Calculated properties

crystal  symmetry  functional  net magnetic moment μ [μB/atom]
Ga2Ge2S7  Imm2, no. 44  r2SCAN+rVV10  0.0